| compound | space group | case | theory | avg. NN distance r_NN [Å] | geometric slab thickness excluding atomic radii [Å] | minimum atomic pair distance r_min [Å] |
|---|---|---|---|---|---|---|
| (0001)-oriented hcp Sc surface | - | 10.2 Å film | GGA-PBEsol | 3.113 | 7.513 | 3.113 |
| (1 1 0)-oriented WMoN surface | #109 | 4.5 Å film | GGA-PBEsol | 1.971 | 3.213 | 1.927 |
| (1 0 0)-oriented CoNiSi4 surface | #12 | 12.3 Å film | GGA-PBEsol | 2.282 | 10.63 | 2.247 |
| (10-10)-oriented wurtzite InSb surface | - | 15.9 Å film | r²SCAN | 2.816 | 13.99 | 2.755 |
| (0 1 0)-oriented ordered Sc0.5In0.25Ga0.25N surface | #11 | 7.9 Å film | GGA-PBEsol | 2.061 | 6.762 | 1.926 |
| (11-20)-oriented PdPtSbI surface | #156 | 4.2 Å film | GGA-PBE | 2.670 | 3.201 | 2.608 |
| (0 1 0)-oriented Y2ScNbO7 surface | #8 | 14.4 Å film | GGA-PBE | 1.966 | 13.03 | 1.819 |
| (1 0 0)-oriented beta-InGaO3 surface | - | 19.1 Å film | GGA-PBEsol | 1.906 | 17.01 | 1.824 |